Computed values

r2SCAN gives ternary skutterudite Rh2Ge3Se3 (R-3) a magnetic moment per atom of 0.0 μB per atom.
HSE06 predicts that Ba3 O5 Ti1 (#130) has a magnetic moment per atom of 0.0 μB per atom.